Calculated properties

the reaction CH3C(CH)CH2* + O* → CH3C(CH)CH* + OH* on Mo(110)
functional: r²SCAN+rVV10//rev-vdW-DF2
remark: not checked against measurements
surface reaction energy ΔE, each adsorbate in its own cell: 0.66 eV

bare ruthenium(0001), reaction [C5H7O2]* + Ru(C6H6)(chd) → [C5H7O2]Ru(C6H6)* + chd (Ru(C6H6)(chd) = (benzene)(1,3-cyclohexadiene)ruthenium) at a full inhibitor layer of acetylacetone (enol) (bound by Hacac → C5H7O2* + ½ H2; 2.5 per nm²), 1.57 nm² of surface per supercell
functional: optB88-vdW//r²SCAN+rVV10
remark: not checked against measurements
net reaction energy with reactants and products at infinite separation: 1.68 eV